Computed values

| crystal | space group | system | theory | remark | result |
|---|---|---|---|---|---|
| bond cleavage in Mo(NH3)Br4* yielding Mo(NH3)Br3* and Br* on the Mo/N-terminated (001) facet of β-phase Mo2N | - | - | harmonic transition-state theory on r2SCAN+rVV10//rev-vdW-DF2 | the same calculation in rev-vdW-DF2 missed its lab check on barriers; may include the slab's own magnetism; further bonds break past the saddle | log10 of the rate constant of the forward reaction in s⁻¹ at 200 °C 9.1; log10 of the rate constant of the forward reaction in s⁻¹ at 300 °C 9.7; log10 of the rate constant of the forward reaction in s⁻¹ at 400 °C 10.1; 300 °C reverse rate constant per site at unit coverages, log10(k/s⁻¹) 8.3 |
| freestanding HfO2 membrane with (110) faces and 8 cation layers, derived from the polar oIII polymorph (Pca2_1) | - | polar c axis, optimized in-plane lattice constants, as-cut surface areas used, unpassivated | r2SCAN on r2SCAN+rVV10 geometries | not checked against measurements | surface formation energy (mean of both faces) 1.80 J/m2; relative energy ΔE referenced to monoclinic P21/c bulk 573.6 meV per cation; energy of the uncleaved crystal above the bulk monoclinic phase (space group P21/c) 61.7 meV per cation; size of the vacuum-level shift from one face to the other 0.00 eV |
| Ge–Si bond oxidation by H2O2 in aqueous solution for the Ge(OSiH3)(SiH3)2-SiH3 cluster model of SiGe beneath its native oxide | - | 1 M etchant, +3 explicit H2O, multi-step oxidation | r2SCAN-D4/SMD//B3LYP-D4 | this method missed its lab check | Gibbs free energy of association of the separated reactants into the reactant complex at 25 °C 26.1 kJ mol⁻¹; ΔG(IM1) vs. separated reactants (bond intact, 25 °C) 64.8 kJ mol⁻¹; free-energy change at 25 °C from the separated reactants to the second intermediate (in which the bond is broken and the site left vacant) 56.4 kJ mol⁻¹; Gibbs energy of the third transition state relative to the separated reactants (Ge-O forms, O-O breaks and 2 H transfers, 25 °C) 81.7 kJ/mol; relative free energy of the product complex (PC) at 25 °C, with the sum of the isolated reactants set to zero -412.7 kJ mol⁻¹ |
| reactant complex of the gas-phase reaction HfCpCl3 + cyclo[OSiH2OSiH2] → Hf(OSiH2OSiH2(cyclo[CHCHCHCHCH]))Cl3 | - | singlet; second reactant: a molecular model of a siloxane ring of two Si; surface modeled: silica | ωB97X-D3(BJ) | - | d(Si–C) for the bond formed by the reaction 3.99 Å; silicon-carbon bond order from Mayer analysis for the bond that the reaction forms 0.00 |
| hydroxylated monoclinic ZrO2 (-111) surface with a bridging OH density of 4.5 nm⁻² | - | reaction O-[C4H12NSi]* + MoO2Cl2 → O-MoOCl2(O[C4H12NSi])* at a full inhibitor layer of bis(dimethylamino)dimethylsilane (bound by SiMe2(NMe2)2 + H* → SiC4H12N* + C2H7N; 2.3 per nm²), 1.33 nm² supercell, gas pressure 10 Pa | transition-state theory on rev-vdW-DF2//r2SCAN+rVV10 | not checked against measurements; from a constrained structure, not a true saddle; the product can fall back, so it assumes a further step that takes 1 s; the reference layer relaxed to a lower form; the top may be a constrained point on the way into the layer; with estimated vibrations | log10 of the net rate per site in s⁻¹ at 250 °C, ignoring competing reactions -19.2; log10 of the net rate per site in s⁻¹ at 400 °C, ignoring competing reactions -18.2; log10 of the net rate per site in s⁻¹ at 550 °C, ignoring competing reactions -17.5 |
| reaction Si2H6* → 2 SiH3* on Si-terminated tetragonal MoSi2(112) precovered with 7.3 O per nm² | - | 1.24 nm² surface supercell | rev-vdW-DF2 | the layer has a lower arrangement that the search missed; the surface itself rearranges; counts from the reactant's rearranged layer; may include a further rebuilding of the surface; DFT didn't follow the whole path | Si···Si distance in the TS, breaking bond 2.55 Å; rigid-slab imaginary frequency at the first-order saddle point, given as a positive number 135 cm-1; net Bader charge of the adsorbate at the transition state 0.14 e; ZPE(TS) − ZPE(reactant state) 0.00 eV |
| H-covered Si(001)-(2×1) with unrebonded SB step edges, apart from the reacting sites | - | reaction SiH2Cl* + H* → SiH2* + HCl(g) (elimination from an adsorbed fragment; the group's Cl leaves with the other site's H) at two neighbouring atoms of a step's edge (Si-SiH2Cl and Si-H), surface cell area 4.73 nm² | transition-state theory on HSE06-D3(BJ)//r2SCAN+rVV10 with a CCSD(T) cluster correction | not checked against measurements; a lower path may exist; the products lie above the transition state | log₁₀ of the first-order rate constant for barrier crossing at 400 °C, in s⁻¹ -11.2; log₁₀ of the first-order rate constant for barrier crossing at 600 °C, in s⁻¹ -5.7; log₁₀ of the first-order rate constant for barrier crossing at 800 °C, in s⁻¹ -2.2; log₁₀ of the first-order rate constant for barrier crossing at 1000 °C, in s⁻¹ 0.2 |
| gaseous Rh(hfac)(C2H4) | - | name: (ethylene)(hexafluoroacetylacetonato)rhodium | B2GP-PLYP-D3(BJ)//ωB97X-D3(BJ) | not checked against measurements | ionization energy without geometry relaxation 8.24 eV; adiabatic ionization potential 8.07 eV; EA (adiabatic) 1.99 eV; first VDE of the corresponding monoanion 2.52 eV |
| wurtzite AlN alloyed with Be and Ge at 4.17% and 4.17% of the cation sites, respectively | - | fully relaxed, single Al44Be2Ge2N48 SQS, single domain | r²SCAN | not checked against measurements | elastic stiffness coefficient c11 (Voigt notation) 404 GPa; elastic stiffness coefficient c12 (Voigt notation) 135 GPa; elastic stiffness coefficient c13 (Voigt notation) 103 GPa; elastic stiffness coefficient c33 (Voigt notation) 384 GPa; elastic stiffness coefficient c44 (Voigt notation) 122 GPa |
| rhodium silicide | Pnma | (0 0 1) surface plane, outer planes as cut: Rh/Si/Si/Rh at depths of 0.0/0.9/1.7/2.6 Å, axes: 5.6 × 3.1 × 6.4 Å | RPBE//rev-vdW-DF2 | not checked against measurements | electron work function 4.40 eV |
| a single Ru adatom on two layers of pseudomorphic Ir on Rh(111) | - | - | RPBE | not checked against measurements; functionals disagree on its spin; the added element's arrangement is assumed | lowest hopping diffusion barrier 0.260 eV |
| amorphous In-Ga-Zn oxide (In:Ga:Zn = 3:2:1) | - | In atom (neighbours O at 2.04, 2.06, 2.07 and 2.07 Å; nearest metal Ga at 3.27 Å; 5.02 Å from the defect) at an O vacancy (charge +1; the missing O was bonded to 1 In, 1 Ga and 1 Zn; nearest metals Ga at 1.9 Å, Zn at 2.5 Å, In at 2.6 Å, In at 3.1 Å and Ga at 3.4 Å) | r²SCAN | a learned potential made the glass; it may ionize in a larger cell; this form is never the stable one in HSE06 | s-channel spin population in the atom's projector augmented-wave sphere 0.006 electrons; p contribution to the atom's net spin in its projector augmented-wave (PAW) sphere 0.002 electrons; d component of the site-projected spin magnetisation (PAW sphere) 0.001 electrons |
| zinc-blende cadmium sulfide | F-43m | Ge_Cd | r²SCAN | this charge state isn't settled | nearest-neighbour Ge–S distance, charge state +2 2.26 Å; displacement of Ge from the lattice site in charge state +2 0.01 Å; nearest-neighbour Ge–S distance, charge state +1 2.40 Å; displacement of Ge from the lattice site in charge state +1 0.05 Å |
| antipolar orthorhombic (Pbca) ZrO2 doped with 18.8 cat.% Lu, charge-compensated by oxygen vacancies on 4.69% of the O sites | - | σ = 0, single SQS configuration, Zr26Lu6O61 | HSE06 on r2SCAN+rVV10 geometries | not checked against measurements; the polar phase is strongly distorted; a more distorted form of the stress-free antipolar phase is lower | HOMO energy relative to the polar Pca2_1 phase, anion-aligned -0.10 eV; CBM position referenced to the CBM of the polar Pca21 phase, using anion alignment -0.06 eV |
| bixbyite In2O3 | Ia-3 | N on O's site next to a vacancy of In, charge +4, C1 symmetry, local vibrational mode: the highest of 6 found about its light atoms | r²SCAN | its lab check passed, but had no case like this; further local modes may be missing | ν_harm 1491 cm-1; harmonic LVM frequency (defect nitrogen as ¹⁵N instead of ¹⁴N) 1456 cm-1 |
| amorphous-phase Ga2O3 | - | O atom (bonded to 3 Ga; 3.65 Å from the defect) at interstitial H (charge -1; as H on metal; nearest metals Ga at 1.5 Å, Ga at 1.9 Å, Ga at 2.9 Å, Ga at 3.2 Å and Ga at 3.3 Å) | r²SCAN | such values missed their lab check; a learned potential made the glass; usually not the lowest form at this charge | C_Q(¹⁷O) 4.06 MHz; EFG asymmetry parameter η 0.59 |
| gaseous GaMe(nPr) | - | name: methyl(propyl)gallium | r2SCAN-D4//ωB97X-D3(BJ) | not checked against measurements | ionization energy without geometry relaxation 6.85 eV; adiabatic ionization potential 5.81 eV; vertical electron affinity (VEA) 0.47 eV; EA (adiabatic) 0.95 eV; first VDE of the corresponding monoanion 1.21 eV |
| Mo(C6H6)2(ads) → Mo(C6H6)(ads) + C6H6(ads) on H-covered Mo(110), initial H coverage 11.4 atoms nm⁻² | - | 1.75 nm² surface supercell | r2SCAN+rVV10//rev-vdW-DF2 | the same calculation in rev-vdW-DF2 missed its lab check on clean surfaces' barriers; any barrier to entering the layer is left out; DFT didn't follow the whole path | TS energy vs. gas-phase reactant -0.78 eV |
| SiOCN glass (H atomic fraction 11%, model stoichiometry Si40O40N18C10H14) | - | one Cl2 molecule, migration bottleneck in a single cell, within a ring of 11 Si, 1 C, 3 N and 7 O, nearest atom of the unperturbed glass 2.12 Å from the center, Cl–H the shortest contact at 2.46 Å | transition-state theory on r2SCAN+rVV10 | not checked against measurements; the glass is a bond-switching model; may hold only below about 10^4 Pa; for the intact gas, which may also react with the glass; uncertain by an order of magnitude or more; a real film may be far more permeable | common logarithm of that cell's permeation coefficient in mol/(m s Pa) for a dilute gas at 25 °C -21.7 |
| W/W2N/W sandwich with bcc (110) leads and ~10 Å of melt-quenched W2N | - | mean of 3 small samples, listed from the bottom up, close-packed rows parallel | r2SCAN + Landauer transport | this method missed its lab check on sharp joins of pure metals; a learned potential made the glass; the film has reacted with the leads | area-normalized resistance 3.70 fΩ m² |
| reduced-density amorphous InGaZnO4 (ρ = 5.24 g cm⁻³) | - | O atom (bonded to 2 In and 1 Zn at 1.90 to 2.07 Å), quenched, defect-free, sample ID 7 | r²SCAN | such values missed their lab check; a learned potential made the glass | C_Q(¹⁷O) 3.98 MHz; EFG asymmetry parameter η 0.15 |
| O2 interstitial in amorphous Ga-Zn oxide with a cation ratio of Ga:Zn = 1:5 | - | charge -1, as a superoxide ion, with O bonded to Zn at 2.02 Å, Zn at 2.49 Å, and O bonded to Zn at 2.03 Å | r²SCAN | a learned potential made the glass | oxygen–oxygen bond length 1.338 Å; highest harmonic frequency from a partial Hessian of the defect atoms only 1161 cm-1; mean Bader charge on those oxygen atoms -0.40 e |
| Si3N4 on the polar faces of GaN | - | model's 73 Ga atoms bonded to four N in the GaN in a stack | PBEsol on HSE06 geometries | atoms' shifts narrowly missed their lab check; one small model of the interface | mean initial-state Ga 2p binding energy shift relative to the average in the GaN interior 0.04 eV; minimum Ga 2p binding-energy shift in the initial-state approximation, referenced to the mean line inside the GaN -0.21 eV; highest initial-state Ga 2p binding-energy shift ΔEB, measured from the mean peak position inside the GaN 0.67 eV |
| OH-terminated amorphous TiO2 (4.1 OH nm⁻²) | - | reaction Hf(OtBu)4 → Hf(OtBu)3* + OtBu* (Hf(OtBu)4 = tetrakis(tert-butoxo)hafnium), 1.46 nm² supercell, gas pressure 10 Pa | transition-state theory on ωB97M-V//r2SCAN+rVV10 | r2SCAN+rVV10 missed its lab check on sticking probabilities; crowded by its periodic images; one patch of a glass that a learned potential made; the product can fall back, so it assumes a further step that takes 1 s; the product is barely a minimum | log10 of the net rate per site in s⁻¹ at 150 °C, ignoring competing reactions -4.3; log10 of the net rate per site in s⁻¹ at 250 °C, ignoring competing reactions -3.3; log10 of the net rate per site in s⁻¹ at 350 °C, ignoring competing reactions -2.6; log10 of the net rate per site in s⁻¹ at 450 °C, ignoring competing reactions -3.0 |